First-principles data

- AgZn2AlTe4 (Pmn21), (010) surface: DFT (r2SCAN) surface energy 0.25 J/m²
- Ba3GeO (R-3, #148), (01-15) slab: DFT (r2SCAN) surface energy 0.24 J/m²
- CdP2O6N2H6 (P3, #143), (01-11) slab: r2SCAN+D4 surface energy 0.67 J/m²
- BaBiO2(NO3) (Cm, #8), (041) slab: DFT (r2SCAN) surface energy 0.40 J/m²
- CrVO5 (P21/m), (103) surface: r2SCAN+U+rVV10 surface energy 0.53 J/m²
- V5B6 (Pmma, #51), (001) slab: DFT (r2SCAN) surface energy 3.90 J/m²
- MgZnPtO4 (Imma, #74), (110) slab: DFT (r2SCAN) surface energy 1.68 J/m²
- Ru4Ta3O14 (P4_2/mnm, #136), (101) slab: DFT (r2SCAN) surface energy 1.62 J/m²
- La2Ir2O7 (Imma, #74), (121) slab: DFT (r2SCAN) surface energy 1.31 J/m²
- HfTa5N10 (Amm2, #38), (011) slab: DFT (r2SCAN) surface energy 0.93 J/m²
- orthorhombic CoTe2 (Pnnm, #58), (110) slab: DFT (r2SCAN) surface energy 0.56 J/m²
- Mg4CdO5 (I4/m), (001) surface: DFT (r2SCAN) surface energy 0.90 J/m²
- K4Zr3Se6 (R-3m, #166), (0001) slab: r2SCAN+rVV10 surface energy 0.29 J/m²
- Cs2AgH2I2F3 (C2), (061) surface: r2SCAN+rVV10 (remark: perhaps lowered by a distortion) surface energy 0.24 J/m²
- YNi2Zn3 (P6/mmm), (11-20) surface, no spin: DFT (r2SCAN) surface energy 1.51 J/m²
- TaNb4S4 (R3m, #160), (10-17) slab: DFT (r2SCAN) surface energy 1.32 J/m²